First-principles data

compound  symmetry  system  functional  remark  result
rhombohedral CrRu$_{2}$Sn  R$\bar{3}$m  substitutional vanadium on the chromium site, 1 in 8  optB88-vdW  doubtful: the average over energy may be far from the value at the Fermi level itself, and can even change the other way  average DOS within approximately ±0.4 eV of the Fermi level 0.668 states/eV per atom
tetragonal Fe$_{2}$NiGa  P4/mmm  neutral gallium-site vacancy, 32-atom cell  GAM  -  average DOS within approximately ±0.4 eV of the Fermi level 0.772 states/eV per atom; electron spin polarization in an energy window around E$_{F}$ -61.46 %; net magnetic moment of the simulation cell (spin only) 44.56 μ_B; largest local magnetic moment (spin contribution) 2.735 μ_B